When the reaction Ru(tmm)(CO)3 → Ru(tmm)(CO)2* + CO* (Ru(tmm)(CO)3 = tricarbonyl(trimethylenemethane)ruthenium) at a full inhibitor layer of butanal (bound by butanal → C4H7O* + ½ H2; 5.9 per nm²), less one molecule per cell, on bare molybdenum(110) (1.54 nm² cell) is calculated with r²SCAN+rVV10 (remark: not checked against measurements; from a constrained structure, not a true saddle; the inhibitors move aside, over an unknown barrier; the top may be a constrained point on the way into the layer), the ETS − E(separated reactants) is 1.78 eV and the change in transition-state energy on inhibition, inhibited minus uninhibited, most favourable site on each surface is 7.13 eV.
We ran transition-state theory on rev-vdW-DF2//r²SCAN+rVV10 on the reaction O-H* + MoOF4 → O-MoOF3* + HF on methylated amorphous SiO2 (a model of SiOCH), with 2.8 Si-CH3 and 1.4 OH per nm² (1.45 nm² cell, gas at 10 Pa) (remark: this method missed its lab check on sticking probabilities; one patch of a glass that a learned potential made; the slab may have a lower form) and found that its log10(r_net / s⁻¹) per site at 150 °C, competing reactions neglected is -1.3, its log10(r_net / s⁻¹) per site at 250 °C, competing reactions neglected is -1.2, its log10(r_net / s⁻¹) per site at 350 °C, competing reactions neglected is -1.1 and its log10(r_net / s⁻¹) per site at 450 °C, competing reactions neglected is -1.0.
When Ir in an interstitial position (Irᵢ) in β-silicon nitride (net spin 1 μB at charge 0 and 0 μB at charge -1) is calculated with DFT-r2SCAN (remark: this method missed its lab check), the (0/-1) level relative to the valence band maximum is 2.55 eV and the (0/-1) level's depth below the conduction band minimum is 2.44 eV.
We ran rev-vdW-DF2 on an adlayer of IrCp on Ir(111) (1.61 nm² cell) (remark: at best metastable in rev-vdW-DF2; a forced packing, past saturation; lies above a mixture of thinner and denser layers in rev-vdW-DF2) and found that its work function at a coverage of 5.0 per nm² is 3.95 eV and its mean Bader charge per adsorbate at 5.0 per nm² is 0.03 e.
When regular network Zr-O bond near the interface of a-SiO₂ with an a-ZrO₂ overlayer (2.1 Å into the amorphous ZrO2 from interface 1, total charge 0, reaction: Zr-O + H2O → Zr-OH + H-O) is calculated with RPBE (remark: one path at one site in one model; the bonds that change differ from those named; an end point may not be fully relaxed; may include a change elsewhere in the stack; not checked against measurements), the initial-state energy on the reaction path, measured from the bare neutral site and isolated H₂O is 0.26 eV.
When a free-standing (0001) film of 3 cation layers cut from wurtzite (P63mc) ZnO (2×2 cell, with 2 × (F⁻ added on the positive face and H⁺ added on the negative face) per 36 Å² cell) is calculated with one-shot HSE06 on r²SCAN+rVV10 orbitals and geometries (remark: this method missed its lab check; sensitive to the arrangement of H; the k-mesh can miss a band edge), the bulk-referenced IP on the positive side of the polarization is 7.82 eV and the bulk-based ionization potential (IP) of the negative polar face is 6.06 eV.
We ran PBE0-D3(BJ)//ωB97X-D3(BJ) on the gas-phase ion-pair formation e⁻ + BH2(NHtBu) → BH2⁻ + NHtBu⁺ (rearranged) + e⁻ (remark: not checked against measurements; a ground state's spin is unsure) and found that its reaction threshold energy from thermochemistry at 0 K is 10.26 eV.
We ran optB88-vdW//rev-vdW-DF2 on the reaction AlH2(N(CH3)2)* → AlH(N(CH3)2)* + H* on Al/Rh-terminated RhAl(110) (remark: this method puts whole depositions too far uphill) and found that its reaction energy at infinite separation of the adsorbed species is -0.11 eV.
We ran LAK on r²SCAN geometries on Se-doped GaAs (F-43m, 8.1×10²⁰ cm⁻³, 3.7% of As sites substituted) (periodic array of neutral dopants, at the undoped r2SCAN lattice, no spin-orbit coupling) (remark: not checked against measurements) and found that its free-electron-to-donor ratio n/ND is 1.
When an O atom (in CH3O3S, which has no bond to the surface; bonded to S; accepting an H bond from O; one of 2 alike) of reacted MeSO3H (split into CH3O3S (with no bond to the surface) and H (on O)) on hydroxyl-terminated α-Al₂O₃(0001) at a bridging OH coverage of 15.3 nm⁻² (coverage 0.73 per nm²) is calculated with r²SCAN+rVV10 (remark: other products may be lower), the d(O–S) is 1.45 Å, the accepted H-bond length (H···acceptor, O donor) is 1.90 Å and the Δz above the uppermost heavy atom of the adsorbate-free surface is 2.8 Å.
When the reaction [In(C₃H₂O₄)(H₂O)₄]⁺ + C₃H₂O₄²⁻ ⇌ [In(C₃H₂O₄)₂(H₂O)₂]⁻ + 2 H₂O in aqueous solution (ligand, in any protonation state: malonate) is calculated with r²SCAN-D4/SMD//B3LYP-D4 with no outer waters (remark: the same calculation in ωB97M-V/SMD missed its lab check; the method's mean absolute error on like measurements is 8.8 log units; a structure keeps a stray imaginary mode), the log K for binding at 25 °C is 18.1.
We ran optB88-vdW//rev-vdW-DF2 on CH₂CC on the Al-terminated (100) surface of RuAl (remark: the same calculation in rev-vdW-DF2 missed its lab check) and found that its formation energy with CH₄(g) and H₂(g) as reference states is 4.11 eV.
We ran rev-vdW-DF2 on CCC(C)O on Ru(10-11) and found that its net atoms-in-molecules (AIM) charge of the adsorbate is -1.25 e, its ΔΦ upon adsorption (1 adsorbate per 0.93 nm²) is 0.76 eV and its maximum harmonic vibrational wavenumber of the adsorbate is 1691 1/cm.
We ran ωB97M-V without VV10//ωB97X-D3(BJ) on gaseous MnOBr (name: bromooxomanganese) (remark: spin-contaminated) and found that its permanent dipole moment is 0.16 D.
When an O atom (bonded to 1 In and 3 Zn; to 1 In and 2 Zn without the defect; 2.75 Å from the defect) at interstitial H (charge -1; as H on metal; nearest metals Zn at 1.6 Å, In at 1.9 Å, Zn at 2.6 Å, Ga at 3.0 Å and In at 3.3 Å) in a-InGaZnO₄ is calculated with LAK on r²SCAN geometries (remark: such values missed their lab check; a learned potential made the glass; usually not the lowest form at this charge), the C_Q(¹⁷O) is 2.53 MHz.
We ran r²SCAN+rVV10 on non-polar orthorhombic (Pbcn) Hf0.5Zr0.5O2 with S on 3.12% of the anion sites (stress-free, one quasi-random Hf16Zr16O62S2 cell) and found that its cell volume divided by the number of cation sites is 37.19 Å^3.
When one Au atom on suspended single-layer 1H-WSe₂ containing one W vacancy (at its deepest site) is calculated with r²SCAN+rVV10, the height relative to the layer mid-plane (negative below) is 0.10 Å, the net Bader charge of Au is 0.06 e, the Hirshfeld atomic spin moment, Au is 0.15 μ_B, the total spin magnetic moment is 3 μ_B, the nearest-neighbour Au–Se distance is 2.47 Å and the nearest-neighbour Au–W distance is 2.93 Å.
When a W atom (in F5W; bonded to 5 F, and to O of the surface) of reacted WF6 (split into F5OW (with O from the slab, on Hf) and F (on Hf)) on pristine (001) facet of m-HfO₂ (coverage 0.95 per nm²) is calculated with r²SCAN+rVV10 (remark: the surface is metastable, as it has a lower form; other products may be lower), the smallest bonded W–F distance is 1.82 Å, the W-F bond length (max) is 2.12 Å, the adsorbate–substrate bond distance d(W–O) is 1.68 Å and the Δz above the uppermost heavy atom of the adsorbate-free surface is 2.0 Å.
When the gas-phase reaction MoO2Br2 + SiH(OSiH3)3 → MoH(O)(OSi(OSiH3)3)Br2 (second reactant: a molecular model of a hydride; surface modeled: silica) is calculated with PW6B95-D3(BJ)//ωB97X-D3(BJ) (remark: not checked against measurements), the activation enthalpy at 298 K relative to the separated reactants on the singlet surface is 53.1 kJ mol⁻¹.
When a 2-atom Ta cluster on Si(111), with one H on each top Si atom (lowest form found, including any reaction with the surface) is calculated with DFT-PBEsol (remark: the same calculation in r2SCAN+rVV10 missed its lab check; it reacts with the surface, and a lower structure may well be missing), the Eb = [n E_adatom/slab − E_cluster/slab − (n − 1) E_slab]/n is 0.71 eV, the E_f/atom, referenced to the bulk metal is 2.48 eV and the binding energy per atom relative to free atoms (positive = bound) is 6.45 eV.
When the Σ51 (551)[1-10] symmetric tilt grain boundary in rock-salt TaC is calculated with RPBE (remark: not checked against measurements), the grain boundary energy per unit area is 1.765 J/m².
When a neutral Al atom on Ga's site in clean GaAs(001)-c(4×4)α (1.28 nm² cell) is calculated with HSE06-D3(BJ)//r²SCAN+rVV10 (remark: r2SCAN+rVV10 missed its lab check), the energy change on moving the atom from the ninth layer to the top layer is 0.18 eV, the segregation energy from the ninth atomic layer to the third atomic layer (negative if favourable) is 0.01 eV, the segregation energy from the ninth atomic layer to the fifth atomic layer (negative if favourable) is 0.00 eV and the segregation energy from the ninth atomic layer to the seventh atomic layer (negative if favourable) is 0.00 eV.
When gaseous CaH⁻ (singlet, anion of: calcium monohydride) is calculated with ωB97X-D3(BJ), the zero-point vibrational energy (ZPVE) is 0.067 eV and the harmonic frequency ωe is 1079 1/cm.
When one H2 molecule in organosilicate glass (SiCOH) with one methyl group to each Si (modelled as Si22C22O33H66) is calculated with rev-vdW-DF2 on r²SCAN+rVV10 geometries (remark: not checked against measurements; the glass is a bond-switching model), the median activation energy of permeability for 5 model cells (peak of the lowest-barrier path across the glass, gas-phase reference) is 0.13 eV and the median percolation barrier for diffusion through 5 glass cells, each measured from its deepest site is 0.26 eV.